Computed values

DFT (r2SCAN) predicts that LaTiZnGe2 (#119) has an E_f of -0.7 eV per atom.
DFT-LDA gives NaSrSCl (#160) (remark: doubtful: it includes the strain energy of another functional's geometry) an E_f of -2.0 eV per atom.
DFT (PBEsol) gives AgCu3Ga2 (#156) an E_f of 0.0 eV per atom.
WC predicts that Cs2AlF5 (P4/mmm) has an E_f of -3.2 eV per atom.
hybrid DFT (HSE06) gives Mg2CoZn2Ag (C2/m) an E_f of 0.1 eV per atom.
r2SCAN+D3(BJ) gives GaPSiTe (#156) an E_f of -0.1 eV per atom.
TM predicts that K2Mg2Si2O7 (#162) has an E_f of -2.7 eV per atom.
DFT (r2SCAN) predicts that ZrAg2 (#139) has an E_f of 0.0 eV per atom.
DFT-LDA predicts that Ca2Ir2AlSi (#99) has an E_f of -0.8 eV per atom.
optPBE-vdW gives InSnTe3 (P-31m) an E_f of -0.2 eV per atom.
hybrid DFT (HSE06) gives BaSrAu2P2 (#44) (remark: doubtful: it includes the strain energy of another functional's geometry) an E_f of -1.0 eV per atom.
DFT (r2SCAN) predicts that InAl2NAs2 (#119) has an E_f of -0.5 eV per atom.
PET-OMat-S (machine-learned potential) gives Mg2La3Zn (#65) an E_f of -0.2 eV per atom.
DFT (r2SCAN) gives GaAlNSb (#115) an E_f of -0.1 eV per atom.
hybrid DFT (HSE06) predicts that In4N2PSb (#8) has an E_f of 0.2 eV per atom.
DFT (r2SCAN) predicts that HgZn2SSe2 (#44) has an E_f of -0.6 eV per atom.
DFT-LDA predicts that InGa3PSbAs2 (#25) has an E_f of -0.2 eV per atom.
DFT (r2SCAN) predicts that Na2CuSbS4 (I-42m) has an E_f of -0.7 eV per atom.
rev-vdW-DF2 gives InGaBAlP4 (#6) (remark: doubtful: it includes the strain energy of another functional's geometry) an E_f of -0.2 eV per atom.
DFT (PBEsol) predicts that MgLaNi2P2 (#164) has an E_f of -0.9 eV per atom.
vdW-DF3-opt1 predicts that MgLiN (#131) has an E_f of -0.7 eV per atom.
DFT (PBEsol) gives CaCdSe2 (#166) an E_f of -1.2 eV per atom.
BEEF-vdW gives CsCuTe (#194) an E_f of -0.6 eV per atom.
PET-OMat-S (machine-learned potential) predicts that In3Al4P6As (R3m) has an E_f of -0.4 eV per atom.
SCAN gives In3GaTeSeS2 (#8) (remark: doubtful: it includes the strain energy of another functional's geometry) an E_f of -0.6 eV per atom.
DFT (r2SCAN) predicts that Cs3Rb3Au2Br4 (#12) has an E_f of -1.5 eV per atom.
DFT-LDA gives Pt2CuAl (#65) an E_f of -0.7 eV per atom.
MS-B86bl predicts that Ti2HfN3 (#71) has an E_f of -1.6 eV per atom.
DFT (PBEsol) gives Sc2Y3AlN6 (Cmmm) an E_f of -1.7 eV per atom.
mBEEF gives SnAsS3 (#148) (remark: doubtful: it includes the strain energy of another functional's geometry) an E_f of -0.1 eV per atom.
DFT (PBEsol) predicts that Cu6InSb (#187) has an E_f of 0.0 eV per atom.
hybrid DFT (HSE06) predicts that TiMo3Si2C6 (#156) has an E_f of 0.2 eV per atom.